baddeleyite-type HfO₂, defect pair of the H interstitial and the H interstitial, total magnetization (μB): 1 for q = +1, 0 for q = 0, metastable minimum for q = 0
functional: HISS
remark: one charge is never the lowest (negative U)
mass-weighted displacement ΔQ between the charge states (+1/0): 2.36 amu^½ Å
largest displacement of an atom between the charge states (+1/0): 0.13 Å

α-quartz SiO2 (space group P3221), interstitial H next to interstitial O, net spin 1 μB at charge 0 and 0 μB at charge -1, in a metastable form at charge 0
functional: HSE06
mass-weighted displacement ΔQ between the charge states (0/-1): 6.72 amu^½ Å
largest displacement of an atom between the charge states (0/-1): 0.79 Å